Calculated properties

At the a learned potential level, F5 Li2 Y1 (Pmmn, No. 59) shows a height above the crystal of the lowest other structure that a search finds, as a learned potential, and not DFT, relaxes both of -24 meV per atom.